Calculated properties

Crystal, System, Method, Mean bond length from Ti to the ligand's alcohol O [Å], Average Ti–O bond distance for coordinated carboxy groups [angstrom], Average Ti–OH bond length [angstrom], Mean Ti–O(water) bond distance [angstrom], "Hydrogen-bond number N_HB (donor: solute, acceptor: outer waters)", no. of H-bonds accepted from outer H₂O
[Ti(C4H3O6)(OH)3(H2O)]2- (solvent: water), "octahedral, singlet, ligand bound by 1 alcohol O and 1 carboxyl O, protonated at alcohol O; ligand, in any protonation state: L-tartrate", B3LYP-D4/C-PCM with 12 explicit outer waters, 1.926, 2.105, 1.876, 2.325, 4, 10
[Ti(C4H3O5)(OH)(H2O)2]⁰(aq), "octahedral, singlet, ligand bound by 1 alcohol O and 2 carboxyl O; ligand, in any protonation state: L-malate", B3LYP-D4/C-PCM with 12 explicit outer waters, 1.835, 2.057, 1.773, 2.095, 4, 5
[Ti(C6H5O7)(OH)2(H2O)]⁻ anion in water, "octahedral, singlet, ligand bound by 1 alcohol O and 2 carboxyl O, protonated at carboxyl O; ligand, in any protonation state: citrate", B3LYP-D4/C-PCM with 12 explicit outer waters, 1.879, 2.116, 1.844, 2.087, 3, 7
[Ti(C6H5O7)(OH)(H2O)2]⁰(aq), "octahedral, singlet, ligand bound by 1 alcohol O and 2 carboxyl O, protonated at carboxyl O; ligand, in any protonation state: citrate", B3LYP-D4/C-PCM with 12 explicit outer waters, 1.864, 2.048, 1.761, 2.074, 5, 6